In2 Se4 Zn1 in P-42m, biaxial ε<sub>∥</sub> = -2%, (001) plane | hybrid DFT (HSE06) | lattice parameter a: 5.692 Å | unit cell dimension c: 5.856 Å | mass density: 5.347 g/cm3 | average distance from each atom to its closest neighbor: 2.516 Å | shortest In–X distance (X in the first shell): 2.592 Å | longest In bond length in the first coordination shell: 2.592 Å; vs observed: unstrained In2 Se4 Zn1 (tetragonal): density 5.36 g/cm³ (directly measured)
Br3 Sn1 Tl1 in R3c | DFT (PBEsol) | lattice parameter a: 7.936 Å | unit cell dimension c: 19.91 Å | mass density: 5.165 g/cm3 | average distance from each atom to its closest neighbor: 2.964 Å | mean bond length at the Tl site for 6-fold coordination: 3.315 Å
CoPS in Pmn21 | hybrid DFT (HSE06) | lattice parameter a: 3.368 Å | lattice parameter b: 4.418 Å | unit cell dimension c: 5.376 Å | mass density: 5.064 g/cm3 | average distance from each atom to its closest neighbor: 2.176 Å | shortest P–X distance (X in the first shell): 2.153 Å; vs observed: CoPS (pyrite-type derivative, tetragonal): density 5.08 g/cm³ (298 K, X-ray density)
NbWSSe3 in P3m1, +0.8% biaxial strain in the (0001) plane | r2SCAN+D3(BJ) | lattice parameter a: 3.374 Å | unit cell dimension c: 12.71 Å | mass density: 7.229 g/cm3 | average distance from each atom to its closest neighbor: 2.525 Å | shortest Nb–X distance (X in the first shell): 2.464 Å | longest Nb bond length in the first coordination shell: 2.595 Å